compound; space group; functional; formation energy per atom [eV atom⁻¹]
SrMg5; P6/mmm; r2SCAN; -0.05